Cd2 Pb2 Se5 Sn1 in No. 160 by DFT (LDA) -> average volume per atom 24.7 Å3/atom
Cd2 F8 K1 Sc1 in No. 8, uniaxially strained by -1.5% along [010] by DFT-PBE -> average volume per atom 19.6 Å3/atom
Al3 Ir1 Ni1 Pt1 in No. 99 by DFT-PBE -> calculated bandgap 0.00 eV
Al1 B1 N1 P1 in No. 156 by DFT-HSE06 -> calculated Eg^dir 2.235 eV
As3 Ga6 N2 Sb1 in No. 156 by PBEsol+D3 -> calculated bandgap 0.00 eV
L12 TaIr3 in Pm-3m by DFT-PBE -> DOS near EF (about ±0.2 eV) 0.364 states/eV per atom, average Fermi velocity 6.033 10⁵ m/s, Voigt–Reuss–Hill shear modulus 210.7 GPa, Hill Young's modulus EH 519.7 GPa, C11 537.1 GPa, C12 218.8 GPa
Se2 Ti1 in No. 137 by DFT (LDA) -> formation energy from the elements -0.81 eV atom⁻¹
Fe3 Ni5 Pd1 Pt3 in No. 6, uniaxially strained by +1.5% along [100] by DFT-PBE -> lattice parameter a 5.353 Å, lattice parameter b 3.678 Å, c-axis length 8.339 Å, ρ 12.29 g/cm^3, mean nearest-neighbor separation 2.547 Å, distance from iron to the closest atom in its first coordination shell 2.482 Å
Ge1 Ni1 Ti1 in No. 62, P = 3 GPa by DFT-PBEsol -> average volume per atom 13.3 Å3/atom
Ga1 N5 O14 in No. 82, ε_biax = +4.5% in the (001) plane by rev-vdW-DF2 -> strain-induced change in total energy 2.375 meV atom⁻¹, mean biaxial stress (tension positive) 0.980 GPa
Ge5 Se7 Sn2 in No. 12, uniaxially strained by -2% along [001] by DFT-PBEsol -> maximum first-shell bond length around germanium 2.895 Å, average Poisson strain 0.621 %
LaPd2In in P63/mmc by DFT-r2SCAN (remark: doubtful: the average over energy may be far from the value at the Fermi level itself, and can even change the other way) -> DOS near EF (about ±0.2 eV) 0.513 states/eV per atom
Al1 N2 Nb1 in No. 156 by DFT-PBE -> ρ 5.064 g/cm^3, mean nearest-neighbor separation 1.954 Å, lattice parameter a 3.162 Å, c-axis length 5.602 Å, average distance from the Nb site to its 4 nearest neighbors 2.089 Å
Ga4 S1 Se2 Te1 in No. 156 by DFT-r2SCAN -> harmonic average of the effective mass of holes over crystal directions 0.313 m_0
In2 N5 Sc2 Y1 in No. 166, ε_biax = -1.5% in the (0001) plane by DFT-PBE -> lattice parameter a 3.281 Å, c-axis length 40.15 Å, ρ 6.368 g/cm^3, mean nearest-neighbor separation 2.306 Å, distance from nitrogen to the closest atom in its first coordination shell 2.264 Å, maximum first-shell bond length around nitrogen 2.354 Å
wurtzite GaSb, input structure: wurtzite (B4) by PET-MAD-S 1.6 (machine-learned potential) -> relative energy vs. the Pm-3m polymorph -500.7 meV atom⁻¹